Simulation summary

tetragonal FeCd2Ag in No. 123 by PBEsol (remark: without LO-TO splitting) -> top zone-centre optical mode 206 1/cm